Computed values

compound & symmetry & system & theory & remark & result \\
\hline
Nb (niobium) & - & - & GGA-PBEsol & - & density of states within about 0.2 eV of the Fermi energy 1.521 states/eV per atom; mean carrier speed at the Fermi energy 5.629 10⁵ m/s \\
MgPd$_4$O$_8$ & R$\bar{3}$m & - & MS-PBEl & doubtful: the cells may differ in a second way, such as a distortion that only some of them made, so their differences needn't come from the stated change & density of states within about 0.4 eV of the Fermi energy 0.610 states/eV per atom \\
Mn$_2$Co$_{21}$B$_6$ & Fm$\bar{3}$m & at 3 GPa & GGA-PBEsol & - & volume 9.2 A^3/atom \\
In3AlSb2As2 & P3m1 & - & GGA-PBEsol & - & lowest zone-centre optic mode frequency (negative when imaginary) 28.16 cm-1 \\
Mn$_6$ZnGe & P$\bar{6}$m2 & - & AM05 & - & density of states within about 0.2 eV of the Fermi energy 1.450 states/eV per atom; spin polarization around the Fermi energy 52.11 %; maximum spin magnetic moment on a single atom 1.125 μB \\
TiP-type HfAs & P6$_3$/mmc & - & LAK & - & E$_{form}$ -0.98 eV atom⁻¹ \\
In$_2$Si$_2$O$_7$ (indium disilicate) & C2/m & -1.6% uniaxial strain parallel to [001] & HSE & - & computed bandgap 4.74 eV \\
V$_6$MnCo & Cmmm & at 7.5 GPa & r²SCAN & - & lattice parameter along the a axis 5.745 angstrom; lattice constant b 17.23 angstrom; c-axis length 5.746 angstrom; theoretical density 7.349 g/cm3; avg. NN distance r$_{NN}$ 2.478 angstrom; min. V–1NN distance 2.468 angstrom \\